DFT results

- Na₂Pb₂S₃ (No. 12), uniaxial strain ∥ [001]: +0.75%: DFT-PBEsol ΔE vs. the undeformed cell 0.137 meV/atom, axial stress under uniaxial loading (tensile positive) 0.208 GPa